{"formula": "Ru2RhAl3", "sg": "#164", "case": "(10-10)-oriented surface, film thickness 14.6 Å", "xc": "r²SCAN", "density of states within about 0.2 eV of the Fermi level [states/eV per atom]": 0.572}
{"formula": "TiMnSb", "sg": "#129", "xc": "PET-OMat-S (machine-learned potential)", "elastic constant C44 [GPa]": 37.62, "Poisson's ratio (Hill average)": 0.277, "longitudinal speed of sound in a polycrystal [km/s]": 4.946, "transverse speed of sound in a polycrystal [km/s]": 2.747, "elastic Debye temperature [K]": 351.5}
{"formula": "NaSr3Sb2H", "sg": "Immm", "xc": "HSE06", "calculated band gap [eV]": 1.48}
{"formula": "Heusler VNi2Al", "case": "(110)-oriented surface, film thickness 8.1 Å", "xc": "HSE06", "remark": "doubtful: it includes the strain energy of another functional's geometry", "surface energy [J/m²]": 2.16}
{"formula": "Sc3NiZn2", "sg": "P4/mmm", "case": "(110) surface, 4.6 Å film", "xc": "HISS", "calculated band gap [eV]": 0.00}
{"formula": "La2Rh2Au", "sg": "#10", "xc": "BLYP", "density of states within about 0.4 eV of the Fermi level [states/eV per atom]": 0.616}
{"formula": "AgHg2BSe4", "sg": "#82", "case": "(100)-oriented surface, film thickness 8.6 Å", "xc": "r²SCAN", "electron affinity [eV]": 4.24}
{"formula": "TaTiWMo5", "sg": "P42/mmc", "xc": "optB88-vdW", "remark": "doubtful: it includes the strain energy of another functional's geometry", "energy of mixing from TaW2Mo5 and TaTi2Mo5 in the P42/mmc structure [meV/atom]": -30.17}
{"formula": "MgZnO2", "sg": "P2/m", "case": "neutral O vacancy (next to 5 Mg and 1 Zn), 32-atom cell", "xc": "HSE06", "calculated widest gap near the Fermi level [eV]": 2.386, "calculated gap between filled and empty levels [eV]": 2.386, "measured": "Mg0.5Zn0.5O (alloy): band gap = 4.5 eV (film)"}
{"formula": "MnTe2", "sg": "P-3m1", "xc": "r2SCAN+rVV10", "elastic constant C12 [GPa]": 23.43, "elastic constant C13 [GPa]": 25.71, "elastic constant C33 [GPa]": 36.34, "elastic constant C44 [GPa]": 9.46, "largest spin moment on one atom [μB]": 3.757, "orbital moment of the most magnetic element [μB]": 0.061, "measured": "MnTe2 (pyrite, Pa-3): ordered moment = 5 μB (for Mn)"}
{"formula": "ilmenite-type zinc metasilicate", "case": "Ge-on-Si substitution, site fraction 1/8", "xc": "r²SCAN", "substitution energy [eV]": 3.21}
{"formula": "Sr3Cu9Al2", "sg": "#12", "case": "Fe-on-Cu substitution (4-fold site), site fraction 1/18", "xc": "r²SCAN", "density of states within about 0.4 eV of the Fermi level [states/eV per atom]": 0.429, "spin polarisation near the Fermi level [%]": -3.95, "largest spin moment on one atom [μB]": 2.945}
{"formula": "MgLaCu2Al", "sg": "I-4m2", "case": "(100) surface, 8.3 Å film", "xc": "PET-OMat-S (machine-learned potential)", "surface energy [J/m²]": 0.99}
{"formula": "La3YRu4Pb4Si4", "sg": "#8", "xc": "HSE06", "calculated band gap [eV]": 0.00}
{"formula": "LiSrZnF6", "sg": "#149", "case": "(11-20)-oriented surface, film thickness 5.1 Å", "xc": "HSE12s", "calculated band gap [eV]": 0.00}
{"formula": "WC-type molybdenum mononitride", "case": "Na-on-Mo substitution, site fraction 1/27", "xc": "HSE06", "density of states within about 0.4 eV of the Fermi level [states/eV per atom]": 0.403}
{"formula": "bcc tantalum", "case": "substitutional Gd impurity, site fraction 1/32", "xc": "PBEsol", "lattice constant a [Å]": 3.294, "mean distance from the doped site to its 8 nearest neighbours [Å]": 2.921, "change in volume per atom [%]": 1.166}
{"formula": "Zr6FeCo5", "sg": "#65", "case": "(010)-oriented surface, film thickness 6.7 Å", "xc": "r²SCAN", "work function [eV]": 3.97}
{"formula": "Mg4Pt2PdAg", "sg": "#166", "xc": "r²SCAN", "volume [Å³ per atom]": 16.1}
{"formula": "Sc4CNO2", "sg": "I4/mmm", "xc": "r2SCAN-L", "density of states within about 0.4 eV of the Fermi level [states/eV per atom]": 0.199}
{"formula": "Nb2MoSe2Te4", "sg": "#156", "case": "Sb-on-Te substitution (site 3 of 4), site fraction 1/16", "xc": "optB88-vdW", "remark": "doubtful: the cells may differ in a second way, such as a distortion that only some of them made, so their differences needn't come from the stated change", "density of states within about 0.4 eV of the Fermi level [states/eV per atom]": 0.622}
{"formula": "Cs4CrSe3S", "sg": "#8", "xc": "PET-OMat-S (machine-learned potential)", "shear modulus (Hill average) [GPa]": 5.39, "Young's modulus (Hill average) [GPa]": 14.09, "highest zone-centre vibration of the computed cell [cm⁻¹]": 388.8, "energy of mixing from Cs4CrSe4 and Cs4CrS4 in the I-42m structure [meV/atom]": 0.127, "Poisson's ratio (Hill average)": 0.308, "longitudinal speed of sound in a polycrystal [km/s]": 2.258}
{"formula": "Mn2CoGe", "sg": "#216", "case": "Pd-on-Ge substitution, site fraction 1/8", "xc": "r²SCAN", "density of states within about 0.4 eV of the Fermi level [states/eV per atom]": 0.403, "spin polarisation near the Fermi level [%]": 6.63, "net spin moment of the cell [μB]": 68, "largest spin moment on one atom [μB]": 3.750}
{"formula": "TiNi9Si2", "sg": "#123", "case": "neutral Ni monovacancy (site 2 of 4), 48-atom supercell", "xc": "r²SCAN", "mean outward shift of the defect site's first shell of neighbours [Å]": -0.040, "largest shift of a host atom [Å]": 0.084}